Computed values

Calculations on a two-dimensional crystal of O4PbSn3 (No. 25) (1 monolayer) with LDA (remark: doubtful) yield an E_vac − E_CBM of 3.09 eV.
With LDA, we obtain for the (11-20) facet of Ge3Sn (No. 160) (H-terminated 6.3 Å slab) an E_vac − E_CBM of 3.18 eV.
As measured, BN (cubic, F-43m) has an electron affinity of -0.3 eV. With HSE06@PBE, we obtain for a two-dimensional crystal of boron nitride (No. 42) (number of layers: 3) an E_vac − E_CBM of 1.39 eV.
Calculations on a two-dimensional crystal of Mo2S3Se with PBEsol (remark: doubtful) yield an E_vac − E_CBM of 4.27 eV.
Calculations on the (11-20) facet of CdS2Zn (No. 156) (slab thickness = 3.9 Å) with PBE0@PBE yield an E_vac − E_CBM of 2.90 eV.
Calculations on the (11-20) facet of Al4As2BiSb (No. 160) (slab thickness = 10.7 Å) with rev-vdW-DF2 yield an E_vac − E_CBM of 4.48 eV.
Calculations on the (11-20) facet of AuS2Y (No. 156) (slab thickness = 4.4 Å) with revPBE yield an E_vac − E_CBM of 3.12 eV.
Calculations on the (0001) facet of β-tin(IV) nitride (slab thickness = 6.9 Å) with HSE06 yield an E_vac − E_CBM of 4.91 eV.
In the lab, Nb2O5 (phase not stated) shows an electron affinity of 4.25 eV. With PBE, we obtain for the (010) surface of Nb2O5 (Pmmn) (19.3 Å film) an E_vac − E_CBM of 4.60 eV.
Calculations on the (001) surface of InNbO4 (P2/c) (7.7 Å film) with LDA yield an E_vac − E_CBM of 4.29 eV.
With PBE, we obtain for the (0 0 1) facet of scheelite-type zirconium orthosilicate (slab thickness = 7.8 Å) an E_vac − E_CBM of 3.44 eV.
With r²SCAN, we obtain for the (1 0 0) facet of Al2As2InSb (No. 44) (slab thickness = 4.2 Å) an E_vac − E_CBM of 3.57 eV.
Calculations on a (11-20)-oriented slab of lithium gallium sulfide (roughly 8 angstroms thick, using the ordered phase's crystallographic axes, outermost sulfur atoms replaced by oxygen) with r²SCAN+rVV10 yield an E_vac − E_CBM of 3.32 eV.
With PBEsol+D3, we obtain for a two-dimensional crystal of Janus SSeSn (number of layers: 2) (remark: doubtful) an E_vac − E_CBM of 5.94 eV.
Calculations on neutral Sc on the Ga site (ScGa) in a sheet of GaS3Sc (calculated in a cell of 35 atoms) with PBE (remark: doubtful) yield an E_vac − E_CBM of 5.84 eV.
With HSE06, we obtain for a two-dimensional crystal of GaInSe3 (No. 160) (1 monolayer) (remark: doubtful) an E_vac − E_CBM of 5.50 eV.